HSE06 on r2SCAN geometries run on amorphous multicomponent oxide with In, Ga and Zn cations in a mole ratio of 2:1:1, O atom (bonded to 1 In and 3 Zn at 1.88 to 2.30 Å), pristine, quenched model 6 (remark: such values missed their lab check; a learned potential made the glass) finished: ¹⁷O quadrupole coupling constant (C_Q) = -1.69 MHz